First-principles data

| compound | space group | method | volume [A^3/atom] |
|---|---|---|---|
| KTiS2 | R-3m | DFT-PBE | 21.1 |